Within PBEsol, Mo solute at the fcc Ir Σ5 (001) twist grain boundary (0.74 nm² per solute atom) (remark: the same calculation in r2SCAN missed its lab check) is found to have a lowest segregation energy, referenced to a substitutional site in bulk Ir (negative values favour segregation) of -0.19 eV.